DFT-LDA predicts that the (100) surface plane of SnPb4SSe4 [I4/m] (14.3 Å film) has an IP of 4.50 eV.
r²SCAN+D3(BJ) gives the (010) surface plane of ordered In0.5Ga1.5NAs [Cm] (7.2 Å film) an IP of 5.03 eV.
PBEsol+D3(BJ) gives the (0001) surface of α-quartz SiO2 [P3221] (5.5 Å film) an IP of 8.26 eV. In experiments on SiO2 (amorphous), the ionisation energy is 9.4 eV.
GAM gives the (100) surface of Ag2SnS2Te [Cmc21] (6.1 Å film) an IP of 5.50 eV.
DFT (PBEsol) predicts that the (110) surface plane of MnCs2Cl6 [Fm-3m] (3.6 Å film) has an IP of 6.62 eV.
N12 gives the (11-20) surface of HgZn3Se4 [P3m1] (6.1 Å film) an IP of 5.58 eV.
r2SCAN meta-GGA gives a nanosheet of Mn2GeI6 [P-31m] (2 layers) (remark: not the ground state) an IP of 5.96 eV.
r2SCAN meta-GGA predicts that the (010) surface plane of CuScBaSe3 [P21/m] (4.0 Å film) has an IP of 5.11 eV.